DFT results

Within ωB97M-V//ωB97X-D3(BJ), gaseous ZrS (name: zirconium monosulfide) (remark: a ground state's spin is unsure; spin-contaminated) is found to have a change in the anion's energy on relaxing from the neutral's geometry of -0.08 eV.
Within ωB97M-V//ωB97X-D3(BJ), gaseous Zn(NiPr2) (name: (diisopropylamido)zinc) is found to have a change in the anion's energy on relaxing from the neutral's geometry of -0.21 eV.
Within ωB97M-V//ωB97X-D3(BJ), gaseous MoOBr (name: bromooxomolybdenum) (remark: a ground state's spin is unsure) is found to have a change in the anion's energy on relaxing from the neutral's geometry of -0.04 eV.
gaseous WO2I (name: iododioxotungsten) was studied in ωB97M-V//ωB97X-D3(BJ) (remark: spin-contaminated), where its change in the anion's energy on relaxing from the neutral's geometry equals -0.21 eV.